DFT results

crystal; system; theory; remark; lower principal in-plane strain from the bulk's lattice (positive if tensile) [%]; higher principal in-plane strain from the bulk's lattice (positive if tensile) [%]; energy gained by relaxing the in-plane lattice [meV per cation]
a free-standing (001) film of 8 cation layers cut from tetragonal (P42/nmc) Hf0.5Zr0.5O2; indexed on a 3.6 × 3.6 × 5.2 Å cell, Hf and Zr in alternate planes, in-plane lattice relaxed, with areas as cut, bare; r²SCAN+rVV10; "not checked against measurements; the film left that phase as it relaxed, and what it became depends on the search"; -5.76; 7.03; 95.2
unsupported (100) nanosheet comprising 6 cationic layers of orthorhombic Pbcn-HfO₂; indexed on a 4.9 × 5.7 × 5.2 Å cell, in-plane lattice relaxed, with areas as cut, bare; r²SCAN+rVV10; not checked against measurements; 1.22; 2.83; 19.5
slab model of the orthorhombic Pca21 ZrO₂ (100) surface (free-standing, 8 cation layers); polar axis c, in-plane lattice relaxed, with areas as cut, bare; r²SCAN+rVV10; "not checked against measurements; the film left that phase as it relaxed, and what it became depends on the search"; -5.31; 6.81; 67.4